Simulation summary

When CaB2Se4 (I4/m) is calculated with PBEsol, the computed band gap is 1.81 eV.

In experiments on V3Ge (Pm-3n), the band gap is 0 eV (A15, a metal, no gap). When A15 V3Ge (Pm-3n) is calculated with OFR2, the computed band gap is 0.00 eV.

We ran AM05 on CuAsSe4 (C2/c, no. 15) and found that its computed band gap is 0.00 eV.

When Sb4S2Se3Te (Pm) is calculated with HSE06+D3(BJ), the computed band gap is 0.53 eV.

When Hf3Ti2In3 (Immm) is calculated with HSE03, the computed band gap is 0.00 eV.

When MoAl12 (Im-3, no. 204) is calculated with r2SCAN, the computed band gap is 0.00 eV.

In the lab, SnSe2 (P-3m1) shows a band gap of 1.03 eV (n-type). We ran GW (G0W0 from PBE) on CdI2-type SnSe2 and found that its computed band gap is 1.20 eV.

When Hg2Cd5S4Se3 (R3m, no. 160) is calculated with N12 (remark: doubtful: the gap is so narrow that the bands may be crossed or inverted), the computed band gap is 0.14 eV.